DFT results

OV⁰ in 3C-SiC with side C and back C at (+2, +2, −2)% strain; VASP (PBE, k-mesh); zero-phonon line (ZPL) 0.7954 eV; total Huang–Rhys factor S 1.93; radiative lifetime (τr) 141 ns